Simulation summary

zirconium palladium antimonide Zr₃Pd₄Sb₄ [P1], neutral native zirconium interstitial, supercell of 33 atoms by r²SCAN → largest shift of a host atom 0.157 Å
VPd3 [Pm-3m], (111) surface, 8.9 Å film by r2SCAN+rVV10 → net magnetic moment 0.45 μB per atom
PdPtSe₂O₆ [P1̄] by r2SCAN+rVV10 (remark: doubtful: the cell and its end members may not have kept one structure) → energy of mixing from PdSeO3 and PtSeO3 in the P21/m structure -0.613 meV/atom
TaMo₈ intermetallic [I4/mmm], (110) surface plane, 6.7 Å thick film by r²SCAN → density of states within about 0.2 eV of the Fermi level 0.914 states/eV per atom
Sr₂AgGa intermetallic [Amm2] by r2SCAN+SOC → density of states within about 0.2 eV of the Fermi level 0.774 states/eV per atom, mean Fermi velocity 4.167 10⁵ m/s
gold rhodium oxide AuRhO₂ [P6₃/mmc], (101̄0) surface plane, 10.6 Å thick film by r2SCAN+D3(BJ) → ionization potential 4.96 eV
Sc₄CuC₂Sb [P6̄m2], indium incorporated on the antimony sublattice, substituted fraction x = 1/4 by HSE → substitution energy 0.38 eV
La₂CuGa₄Al₃ intermetallic [P4̄m2], neutral lanthanum-site vacancy, 30-atom simulation cell, with respect to the elemental phases by r2SCAN+rVV10 (remark: doubtful: it includes the strain energy of another functional's geometry) → formation energy 3.95 eV